At the HSE06 level, tetragonal At1 P1 Zn2 in I-42d, #122 shows a theoretical smallest direct gap of 2.148 eV.

According to HSE06, monoclinic Ca2 Hf3 O8 in C2/m, #12 (under +1.5% shear between [100] and [010]) has a theoretical smallest direct gap of 5.988 eV.